Calculated properties

| crystal | symmetry | functional | result |
|---|---|---|---|
| Zr2IrCu | Pmc21 | DFT (r2SCAN) | unscreened Drude plasma frequency ħω_p 2.93 eV; minimum unscreened plasma energy over polarizations 2.23 eV; lowest plasmon energy ħω_pl 14.46 eV; solar absorptance of an opaque sample 43 %; daylight transmission at 10 nm thickness 23 %; energy width ΔE of the hyperbolic window 0.00 eV |
| orthorhombic Cs2PdI2Br2 | Pmm2, No. 25 | r2SCAN+rVV10 shifted to the HSE06 gap | refractive index n (λ → ∞) 1.86; high-frequency dielectric constant 3.45; refractive index n (λ = 589 nm) 1.95; long-wavelength birefringence 0.262; optical birefringence at 589 nm 0.360; direct absorption edge (α = 1 μm⁻¹) 2.88 eV |